Computed values

formula & space group & system & method & result \\
\hline
Cd2SnSe3 & P-3m1 & - & DFT (PBEsol) & DOS within ~0.2 eV of E$_F$ 0.124 states/eV per atom \\
hexagonal scandium monophosphide & P6$_3$/mmc, hexagonal & - & r2SCAN meta-GGA & B$_0$ 101 GPa \\
monoclinic silicon(IV) oxide & P2$_1$/c, monoclinic & -3% biaxial strain in the (001) plane & DFT (PBEsol) & strain energy per atom 3.160 meV atom⁻¹; direction-averaged in-plane stress σ$_{ip}$ (positive for tension) -1.185 GPa \\
Cs2GeClBr3 & Immm & - & DFT (PBEsol) & direction-averaged hole mass m$_h$ (harmonic mean) 0.171 m_e; arithmetic mean of the Voigt and Reuss shear moduli 7.71 GPa; E$_{VRH}$ 20.31 GPa; Poisson's ratio (Voigt–Reuss–Hill average) 0.317; aggregate compressional wave velocity V$_P$ 2.672 km/s \\
monoclinic Mg$_2$ZnHgSe$_4$ & Cm, monoclinic & +2% uniaxial strain along [100] & BEEF-vdW & strain energy per atom 1.959 meV atom⁻¹; uniaxial stress (tension positive) 1.164 GPa \\
CoCuO4 & I41md & - & HSE06 hybrid DFT & net spin moment 0.33 μ_B/atom \\
Y2TiIrSi2 & P-4m2 & - & DFT (PBEsol) & DOS within ~0.2 eV of E$_F$ 0.901 states/eV per atom; spin polarisation in the vicinity of the Fermi level -3.03 %; highest spin moment of any atom 0.181 μ_B \\
tetragonal Sc$_4$CoAg$_3$ & P4/mmm, tetragonal & +2.4% uniaxial strain along [001] & r2SCAN meta-GGA & DOS within ~0.2 eV of E$_F$ 0.685 states/eV per atom; spin polarisation in the vicinity of the Fermi level 4.86 %; highest spin moment of any atom 1.399 μ_B \\
trigonal GaAlP$_2$ & P3m1, trigonal & +2% biaxial strain in the (0001) plane & DFT (PBEsol) & strain perpendicular to the (0001) plane -0.866 % \\
monoclinic Cs$_2$CaZn$_2$S$_4$ & C2/m, monoclinic & - & PET-OMAD-S (machine-learned potential) & heat of formation -1.30 eV atom⁻¹ \\
hexagonal Zr$_2$AlO & P6$_3$/mmc, hexagonal & on the lattice of Ti2AlO & HSE06 hybrid DFT & computed energy band gap 0.00 eV \\
orthorhombic Mg$_4$La$_2$PtZn & Amm2, orthorhombic & - & DFT (PBEsol) & heat of formation -0.42 eV atom⁻¹ \\
cubic K$_2$NaNF$_6$ & Fm$\bar{3}$m, cubic & - & HSE06 hybrid DFT & density 2.867 g/cc; ⟨d$_{NN}$⟩ 2.055 angstrom; lattice parameter along the a axis 8.097 angstrom; average distance from the K site to its 12 nearest neighbors 2.872 angstrom \\
tetragonal YCrPt$_6$ & P4/mmm, tetragonal & - & DFT (PBEsol) & average volume per atom 15.6 Å^3/atom \\
Sr2LaNbO6 & C2/m & - & vdW-DF2 & average volume per atom 16.1 Å^3/atom \\
monoclinic Hf$_3$Ti$_5$C$_4$S$_2$O$_2$ & Pm, monoclinic & - & MACE-MPA-0 (machine-learned potential) & heat of formation -1.51 eV atom⁻¹ \\